{"formula": "intermetallic MgNiGa₅", "sg": "P4/mmm", "xc": "r2SCAN", "shear modulus of elasticity [GPa]": 19.8, "E-modulus [GPa]": 55.0, "Poisson's ratio σ": 0.39, "crystal density [g/cc]": 6.31, "K [GPa]": 79.9, "AU": 1.3}
{"formula": "La2(CN2)3", "sg": "C2/m", "xc": "r2SCAN", "shear modulus of elasticity [GPa]": 29.5, "E-modulus [GPa]": 79.8, "Poisson's ratio σ": 0.35, "crystal density [g/cc]": 4.00, "K [GPa]": 79.9, "AU": 2.1}
{"formula": "bromophenylboronic acid (C₆H₆BBrO₂)", "sg": "P-1", "xc": "r2SCAN+rVV10", "shear modulus of elasticity [GPa]": 6.0, "E-modulus [GPa]": 15.5, "Poisson's ratio σ": 0.28, "crystal density [g/cc]": 1.93, "K [GPa]": 10.9, "AU": 2.8}
{"formula": "barium hexafluorotitanate (BaTiF₆)", "sg": "R-3m", "xc": "r2SCAN", "shear modulus of elasticity [GPa]": 26.9, "E-modulus [GPa]": 69.9, "Poisson's ratio σ": 0.30, "crystal density [g/cc]": 4.34, "K [GPa]": 58.7, "AU": 0.65}